Q: What does r2SCAN+rVV10 give for monoclinic Ba2ZnBi6 (C2/m)?
A: The states at Fermi level with spin-orbit coupling is 0.46 per eV per atom.

Task: estimate the DFT (r2SCAN) result for rhombohedral Dy2PtAl6Si4 (R-3m).
Answer: states at Fermi level with spin-orbit coupling 0.21 per eV per atom

Task: estimate the DFT (r2SCAN) result for tetragonal U4Al7Si5 (I4/mmm).
Answer: states at Fermi level with spin-orbit coupling 0.64 per eV per atom

Q: What does DFT (r2SCAN) give for Ca2AuGa7 (P4mm)?
A: The states at Fermi level with spin-orbit coupling is 0.20 per eV per atom.

Q: What does DFT (r2SCAN) give for orthorhombic Ca7Sb3N2 (Cmmm)?
A: The states at Fermi level with spin-orbit coupling is 0.33 per eV per atom.

Q: What does r2SCAN+rVV10 give for PdAu2Te4 (Imma)?
A: The states at Fermi level with spin-orbit coupling is 0.53 per eV per atom.

Task: estimate the DFT (r2SCAN) result for monoclinic CaPtAuSb2 (P2_1/m).
Answer: states at Fermi level with spin-orbit coupling 0.26 per eV per atom

Task: estimate the DFT (r2SCAN) result for orthorhombic La3Pt2Cu2Ge4 (Immm).
Answer: states at Fermi level with spin-orbit coupling 0.65 per eV per atom

Task: estimate the r2SCAN+rVV10 result for orthorhombic NpSn2S4 (Cmmm).
Answer: states at Fermi level with spin-orbit coupling 0.07 per eV per atom

Task: estimate the DFT (r2SCAN) result for orthorhombic Sr3Au3Ge2 (Cmcm).
Answer: states at Fermi level with spin-orbit coupling 0.31 per eV per atom

Q: What does r2SCAN+rVV10 give for Sc3SnTe2 (C2/m)?
A: The states at Fermi level with spin-orbit coupling is 0.38 per eV per atom.

Task: estimate the DFT (r2SCAN) result for HfZr4Zn (P4/mmm).
Answer: states at Fermi level with spin-orbit coupling 1.38 per eV per atom and cohesive energy with spin-orbit coupling 5.03 eV/atom

Q: What does DFT (r2SCAN) give for rhombohedral Ag3Bi3InS8 (R-3m)?
A: The states at Fermi level with spin-orbit coupling is 0.27 per eV per atom.

Q: What does r2SCAN+rVV10 give for orthorhombic Li4Sr3Sb4 (Immm)?
A: The states at Fermi level with spin-orbit coupling is 0.12 per eV per atom.

Q: What does DFT (r2SCAN) give for MgHfZrZn (P4mm)?
A: The states at Fermi level with spin-orbit coupling is 0.80 per eV per atom and the cohesive energy with spin-orbit coupling is 3.80 eV/atom.

Q: What does DFT (r2SCAN) give for tetragonal Ni8In2Bi (P4/mmm)?
A: The states at Fermi level with spin-orbit coupling is 0.64 per eV per atom.

Task: estimate the r2SCAN+rVV10 result for monoclinic NbTeSe4 (C2/c).
Answer: states at Fermi level with spin-orbit coupling 0.37 per eV per atom

Task: estimate the DFT (r2SCAN) result for monoclinic AuZnSb2 (Cm).
Answer: states at Fermi level with spin-orbit coupling 0.36 per eV per atom

Q: What does DFT (r2SCAN) give for orthorhombic GdPtGe (Pnma)?
A: The states at Fermi level with spin-orbit coupling is 0.44 per eV per atom.

Q: What does DFT (r2SCAN) give for monoclinic Ca3IrC4 (C2/m)?
A: The states at Fermi level with spin-orbit coupling is 0.24 per eV per atom and the cohesive energy with spin-orbit coupling is 5.67 eV/atom.

Task: estimate the r2SCAN+rVV10 result for rhombohedral Ni2Te3 (R-3m).
Answer: states at Fermi level with spin-orbit coupling 0.66 per eV per atom

Task: estimate the DFT (r2SCAN) result for tetragonal Ca2MgIr4Ga3 (P-4m2).
Answer: states at Fermi level with spin-orbit coupling 0.33 per eV per atom

Task: estimate the DFT (r2SCAN) result for orthorhombic Ir2PtZn4 (Cmmm).
Answer: states at Fermi level with spin-orbit coupling 0.38 per eV per atom and cohesive energy with spin-orbit coupling 3.72 eV/atom

Q: What does r2SCAN+rVV10 give for tetragonal La2YBi3 (I4/mmm)?
A: The states at Fermi level with spin-orbit coupling is 0.16 per eV per atom.